Simulation summary

- β-indium monoselenide [P6₃/mmc, No. 194], point defect Be_Se, sublattice concentration 1/16: rVV10 (remark: doubtful) energy of substitution 3.65 eV
- Rb₂PbTe₂ [Ibam, No. 72]: HSE calculated largest energy gap near the Fermi level 1.910 eV, calculated gap between the highest occupied and lowest unoccupied levels 1.910 eV
- potassium hexachloromanganate(IV) [Fm3̄m, No. 225]: PBEsol+DMFT max. long-lived d moment (PM state) 3.239 Bohr magnetons, largest instantaneous d-shell magnetic moment 3.450 Bohr magnetons
- face-centered cubic platinum, (311) face, film thickness 7.1 Å: r²SCAN E_vac − E_F 5.71 eV; vs experiment: Pt (Fm-3m): work function = 5.7 eV (approximate mid-value of reported values)
- Fe₂Pt₃ [Fdd2, No. 43], (010) face, film thickness 9.7 Å: HSE calculated electronic band gap 0.00 eV
- B20 PdGa, (001) face, film thickness 14.6 Å: GGA-PBEsol E_vac − E_F 4.50 eV
- In₂Ga₂PSb₃ [P3m1, No. 156], (112̄0) face, film thickness 8.7 Å: GGA-PBEsol surface energy per unit area 0.42 J/m²
- Fe₃PtNi₂ [Pmma, No. 51], (100) face, film thickness 3.6 Å: BEEF-vdW magnetic moment per atom 1.75 μB/atom
- Ga₃N₂P [P3m1, No. 156], point defect In_Ga (next to 1 N), sublattice concentration 1/12: MACE-MPA-0 (machine-learned potential) energy of substitution 1.02 eV
- Mg3Au2Zn [P4/mmm]: r²SCAN E_f -0.44 eV atom⁻¹
- La₂CuSi [R3m, No. 160]: GGA-PBEsol E_f -0.41 eV atom⁻¹
- Pd5PtB4 [C2]: r²SCAN bulk modulus B 194 GPa
- Rb₃AuI₂ [I4/mmm, No. 139], (100) face, film thickness 7.6 Å: HSE VBM depth below vacuum 4.85 eV
- Ta₈Cr [I4/mmm, No. 139], (110) face, film thickness 13.8 Å: HSE calculated electronic band gap 0.00 eV
- Sr4Bi2Sb [I-42d], Ga substituting for Sb, 1 in 4: rev-vdW-DF2 (remark: doubtful: it includes the strain energy of another functional's geometry) energy of substitution 1.54 eV
- D019 WCo₃ [P6₃/mmc, No. 194], point defect Si_Co, sublattice concentration 1/18: optPBE-vdW N(E) within ~0.4 eV of E_F 0.900 states/eV per atom, net spin magnetic moment per cell 0.000 Bohr magnetons, maximum local spin moment 0.001 Bohr magnetons
- TiNiSi₄ [C2/m, No. 12]: HSE N(E) within ~0.4 eV of E_F 0.238 states/eV per atom
- CaBiO2I [I4mm]: r²SCAN E_f -2.03 eV atom⁻¹
- magnesium sulfate [I4₁/amd, No. 141], (110) face, film thickness 11.6 Å: HSE calculated electronic band gap 7.18 eV
- HfTi₃Cr₂Si₄ [Amm2, No. 38]: SevenNet-0 (machine-learned potential) Debye temperature from elastic wave velocities 422.5 K
- Hg₆SSe₅ [C2, No. 5], point defect Sb_Se (site 2 of 3), sublattice concentration 1/15: r2SCAN+D3(BJ) unit-cell edge length a 7.480 Å, lattice parameter b 4.314 Å, lattice parameter c 19.56 Å, average nearest-neighbor distance at the 2-coordinate dopant site 2.670 Å, change in average atomic volume 0.787 %
- K₂Sc₂Bi₂Se [I4/mmm, No. 139], point defect Cl_Se, sublattice concentration 1/5: GGA-PBEsol N(E) within ~0.4 eV of E_F 0.340 states/eV per atom
- Cu₄Hg₂Sn₂SeSTe₆ [Cm, No. 8]: DFT-LDA (remark: doubtful: it includes the strain energy of another functional's geometry) formation energy referenced to the Cm phases of Cu₂HgSnSeTe₃ and Cu₂HgSnSTe₃ 0.813 meV/atom
- ZrNb₂N₃ [R32, No. 155], neutral point defect Zr_Nb (site 2 of 2), 48-atom host supercell: vdW-DF-cx N(E) within ~0.4 eV of E_F 0.342 states/eV per atom